Computed values

Task: estimate the r2SCAN on HSE06 geometries result for Ti on Al's site next to interstitial H in wurtzite AlN (space group P63mc) (charge -1, spin 1/2, about Cs symmetry, nucleus: N with 3 Al at 1.85 to 1.86 Å and 1 Ti at 2.13 Å, 2.13 Å from the atom with the most spin).
Answer: e²Qq/h (¹⁴N) -0.52 MHz and spin density integrated over the atom's Voronoi cell 0.027 electrons

Q: What does r2SCAN on HSE06 geometries give for the complex formed by a carbon substitutional on boron and a carbon substitutional on boron in cubic BN (charge +1, spin 1/2, about Cs symmetry, nucleus: N with 1 C at 1.42 Å and 2 B at 1.53 Å, 2.09 Å from the atom with the most spin) (remark: the sign means little, as η is near 1)?
A: The e²Qq/h (¹⁴N) is 3.50 MHz.